DFT results

Compound  System  Theory  Remark  Thermodynamic charge transition level ε(-1/-2) referenced to the GaAs valence band maximum [eV]
As vacancy in the interfacial region between Al2O3 and the Ga-terminated GaAs(001) substrate  7.6 Å into the GaAs from interface 1, the upper cation-terminated (001) face of GaAs against Al2O3, at a site bonded to 4 Ga  r2SCAN  one site in one model; one charge is only metastable; the defect moves or rebonds away from this site; not converged with the cell's size; the same calculation in HSE06 missed its lab check  0.86